Simulation summary

Crystal, Symmetry, System, Functional, Remark, Result
Ru-Ti compound RuTi, No. 221, "substitutional Mn on the Ru site (Mn_{Ru}), chemical potentials bounded by the elemental phases or spontaneous vacancy formation, competing compounds not considered", PBEsol on r²SCAN geometries, not checked against measurements, heat of solution of bulk manganese at the Ru-rich limit 0.64 eV; heat of solution of bulk manganese at the Ti-rich limit -0.87 eV
hexagonal boron nitride, -, "pair made of substitutional Be on the B site and a B monovacancy (Be_{B}–V_{B}), at the measured lattice, charge -1, spin 1/2, about C1 symmetry, nucleus: N with 3 B at 1.43 to 1.44 Å, 2.39 Å from the atom with the most spin", PBEsol on HSE06 geometries, -, ¹⁴N Fermi contact hyperfine constant 11.5 MHz; dipolar hyperfine coupling T of ¹⁴N (A∥ = A_iso + 2T) 2.94 MHz; ¹⁴N nuclear quadrupole coupling constant -0.26 MHz; N↑ − N↓ in the atom's Voronoi cell 0.046 electrons
gaseous c-C4H2F4, -, "name: 3,3,4,4-tetrafluorocyclobutene", binary-encounter-Bethe (BEB) theory on G0W0 levels//ωB97X-D3(BJ), not checked against measurements, total electron-impact ionization cross section Q_ion(100 eV) 11.8 Å²; total electron-impact ionization cross section Q_ion(200 eV) 10.5 Å²; total electron-impact ionization cross section Q_ion(500 eV) 6.75 Å²; total electron-impact ionization cross section Q_ion(1000 eV) 4.26 Å²
SiBrCH₃(ads) → CH₃(ads) + SiBr(ads) on Mo₅Si₃(110) with Si termination, -, -, rev-vdW-DF2, -, "breaking C-Si bond distance at the TS 2.27 angstrom; transition-state imaginary-mode wavenumber with immobile slab atoms, sign dropped 323 1/cm; q_ads(TS), net Bader charge -0.44 e; zero-point vibrational energy correction to the forward reaction barrier -0.06 eV"
tungsten, No. 229, "iridium atoms randomly occupying tungsten lattice sites, c = 12.0/100 per lattice site", DFT (PBEsol), -, shortest Ir–Ir distance 2.71 angstrom; smallest separation between any iridium atom and its nearest tungsten neighbour 2.53 angstrom; shortest W–W distance 2.58 angstrom
TaF₅* → TaF₄* + F* over Al-terminated Al₃Ta(110) in the presence of 7.2 CH₃ per nm², -, in-plane cell area 1.4 nm², harmonic transition-state theory on optB88-vdW//rev-vdW-DF2, "the same calculation in rev-vdW-DF2 missed its lab check on clean surfaces' barriers; the layer has a lower arrangement that the search missed; the saddle has no imaginary mode on a rigid slab; the layer rearranges into a lower form than its reference; any barrier to entering the layer is left out; may be too fast, as any rise to the separated fragments isn't counted", "log10 γ (reaction probability per gas-phase collision with the surface, no blocking by the layer, 300 °C) -4.3"
Ir(111)-(2×2) with 0.25 ML of O in fcc sites, -, "Ga atom (bonded to 3 Cl, and to O of the surface) of intact adsorbed GaCl3, coverage 0.98 × 10¹⁴ cm⁻²", RPBE ΔSCF on r²SCAN+rVV10 geometries, "its lab check passed, but had no case like this; its calibration, in a metal, may not carry over; at best metastable, as a reacted form is lower", "Ga 2p3/2 BE (vs. E_F, one-point calibration to experiment) 1117.54 eV"
rutile (titanium dioxide), -, "substitutional Mn on the Ti site (Mn_{Ti}), total magnetic moment 3 μB for q = 0 and 4 μB for q = -1", HISS, "depends on the cell's size; such barriers missed their lab check, and real ones can be far lower", Marcus barrier for conduction-band electron capture by the 0 charge state 0.26 eV